First-principles data

formula & space group & case & functional & remark & work function φ [eV] \\
\hline
Ag$_8$Sn$_3$ & C2/m & (1 0 0) surface plane, 13.6 Å slab & TASK & - & 3.78 \\
W$_2$SnTe$_4$Se$_2$ & - & sheet & DFT-LDA & doubtful & 5.12 \\
LaRuGe & P4/nmm & (1 0 0) surface plane, 4.3 Å slab & r²SCAN & - & 3.32 \\
Mg$_2$Ag$_2$In & - & (100) film, around 8 Å in thickness, indices relative to the ordered structure's axes, outermost Ag exchanged for Au & SCAN+rVV10 & - & 4.09 \\
Zr$_2$O & P4$_2$/mnm & (0 0 1) surface plane, 6.5 Å slab & GGA-PBEsol & - & 3.28 \\
Ta$_3$S$_4$ & P6$_3$/m & (0001) surface plane, 6.6 Å slab & GGA-PBEsol & - & 4.31 \\
Y$_5$Cu$_4$Al & P4/mmm & (1 1 0) surface plane, 9.7 Å slab & r²SCAN & - & 3.33 \\
W$_4$Mo$_4$Cr & Fmmm & (0 1 0) surface plane, 18.7 Å slab & GGA-PBEsol & - & 4.42 \\
Hf$_3$Ti$_2$In$_3$ & P6$_3$/mcm & (11$\bar{2}$0) surface plane, 8.2 Å slab & r²SCAN+SOC & - & 4.53 \\
Y2RhSn & P21/m & (010) surface, 5.8 Å film & TM & - & 3.36 \\
Sr8Ca & I4/mmm & (101) surface, 10.6 Å film & TASK & - & 2.18 \\
ScAu$_2$Zn$_2$Ga & P$\bar{3}$m1 & (10$\bar{1}$0) surface plane, 11.6 Å slab & r²SCAN+SOC & - & 4.58 \\
BaPt$_4$Si$_4$ & - & (100) film, around 13 Å in thickness, indices relative to the ordered structure's axes, outermost Pt exchanged for Pd & DFT-LDA & - & 4.04 \\
Fe$_5$Pd$_7$ & C2/m & (1 0 0) surface plane, 13.2 Å slab & GGA-PBEsol & - & 4.52 \\
BaSrAl2 & Cmcm & (110) surface, 13.1 Å film & GGA-PBEsol & - & 2.80 \\
Nb2Mo3Se10 & Cm & sheet, 2 layers & rev-vdW-DF2 & doubtful & 5.39 \\